DFT results

Compound & Symmetry & Method & Shear elastic modulus [GPa] & E [GPa] & Poisson's ratio ν & Volumetric mass density [g/cm3] & Incompressibility K [GPa] & A_U & experiment \\
\hline
Ba3MgZn & #63 & r2SCAN & 9.4 & 23.0 & 0.22 & 3.83 & 13.6 & 0.09 & - \\
CaAgIn6 & #65 & r2SCAN & 6.7 & 19.1 & 0.43 & 6.89 & 43.3 & 12 & - \\
BaSrAsI & #160 & r2SCAN+rVV10 & 17.4 & 43.5 & 0.25 & 4.63 & 29.1 & 0.56 & - \\
Na4Ga3Si3O12Cl sodalite & - & r2SCAN & 25.1 & 66.0 & 0.32 & 2.85 & 60.1 & 0.25 & - \\
Ti4BBi2 & #87 & r2SCAN & 52.0 & 130 & 0.25 & 7.94 & 85.0 & 0.05 & - \\
AgGa6Sn & #2 & r2SCAN & 16.5 & 45.2 & 0.37 & 6.85 & 58.6 & 2.3 & - \\
Y2NiAl7 & #109 & r2SCAN & 49.2 & 125 & 0.27 & 3.79 & 88.8 & 0.26 & - \\
LaRh2Al10 & #63 & r2SCAN & 76.1 & 188 & 0.23 & 4.76 & 117 & 0.03 & - \\
Cu2HgSnTe2S2 & #42 & r2SCAN+rVV10 & 19.5 & 52.8 & 0.35 & 6.31 & 59.5 & 0.86 & - \\
La3Pt4Cu2 & C2/m & r2SCAN & 18.5 & 52.2 & 0.41 & 11.2 & 95.5 & 2.2 & - \\
AgPtScO4 & #74 & r2SCAN & 34.2 & 95.0 & 0.39 & 7.53 & 141 & 0.73 & - \\
TiCu7Al5 & #44 & r2SCAN & 81.0 & 204 & 0.26 & 6.05 & 140 & 0.17 & - \\
AuCu3-type YTl3 & Pm-3m & r2SCAN & 17.1 & 46.5 & 0.36 & 11 & 54.5 & 0.28 & - \\
alpha-Bi2O2(SeO3) & Aem2 & r2SCAN+rVV10 & 25.2 & 64.9 & 0.29 & 7.61 & 50.0 & 0.47 & - \\
La3B2N4 & #71 & r2SCAN & 78.7 & 200 & 0.27 & 6.40 & 142 & 0.35 & density 6.42 g/cm³ (orthorhombic, calculated from X-ray cell, X-ray diffraction) \\
Ca2ZnPtO6 & #14 & r2SCAN & 52.6 & 141 & 0.34 & 6.26 & 149 & 0.28 & - \\